| crystal | symmetry | case | functional | calculated smallest direct gap [eV] |
|---|---|---|---|---|
| rhombohedral ordered Cd0.5Hg0.5S0.25Te0.75(11-20) slab | R3m | d_slab = 11.2 Å | PBEsol+D3(BJ) | 0.892 |
| monoclinic LaY2ScO6(010) slab | Cm | d_slab = 7.4 Å | DFT-PBEsol | 3.091 |
| LaHS2 | P21/m | (010) surface, 13.2 Å film | optB88-vdW | 2.724 |
| Li4OBr2 | I4/mmm | (100) surface, 5.8 Å film | HSE12s | 4.879 |